Computed values

Formula, Case, Functional, Remark, Result
"the aqueous cleavage of the Ga-O bond of Ga(OH)2(H2O)-OZn(OH)(H2O)2 (a cluster model of an oxide of In, Ga, Zn or Sn, such as IGZO or ITO) by OH⁻", "3 further explicit waters, etchant at 1 mol/L, hydrolysis", LC-ωPBE-D3(BJ)/SMD//B3LYP-D4, "this method missed its lab check; the metal has fewer neighbors than in many solids, so may react far more easily than its film; the metal may hold too few waters; ωB97M-V's barriers on metals are below measured ones; forms with a further bridge, which can be much lower, were left out", "Gibbs energy barrier at 25 °C (largest rise from the reactants or any minimum reached first) 40.0 kJ/mol; log10 of the Eyring rate per bond in s⁻¹ (25 °C, 1 mol/L of etchant) 5.8"
H2PO4⁻ attack on an Al(OH)2(H2O)-NHAl(OH)2(H2O) cluster representing AlN with Al–N bond rupture in aqueous medium, "with 3 more explicit water molecules and 1 mol dm⁻³ etchant, entering group attaches to the metal first, not the most favourable route found", ωB97M-V/C-PCM//B3LYP-D4, "this method missed its lab check; the metal has fewer neighbors than in many solids, so may react far more easily than its film; the metal may hold too few waters; ωB97M-V's barriers on metals are below measured ones; forms with a further bridge, which can be much lower, were left out", Gibbs energy barrier at 25 °C (largest rise from the reactants or any minimum reached first) 33.1 kJ/mol